Simulation summary

At the PET-OMat-S (machine-learned potential) level, In7P2As3Sb2 (space group No. 160) shows a volume of 30.6 Å³ per atom.